tetragonal Al₂ZnCr [P4/mmm, No. 123]
functional: r²SCAN
reflectance (λ = 450 nm): 50 %
reflectance (λ = 550 nm): 56 %
reflectance (λ = 633 nm): 53 %
reflectance (λ = 650 nm): 54 %

orthorhombic PtNi [Cmcm, No. 63]
functional: r²SCAN
imaginary part of the dielectric constant due to interband transitions at 3 eV: 14
imaginary part of the dielectric constant due to interband transitions at 5 eV: 4.9

hexagonal ZnNi₃Y₂ [P6₃/mmc, No. 194]
functional: r²SCAN
⟨V_Bader⟩(Y): 15.0 Å3
⟨V_Bader⟩(Ni): 16.6 Å3
⟨V_Bader⟩(Zn): 15.5 Å3

rhombohedral Co₂PbKCl₈ [R3̄, No. 148]
functional: r²SCAN+U+rVV10
total DOS at the Fermi energy calculated with SOC: 0.42 per eV per atom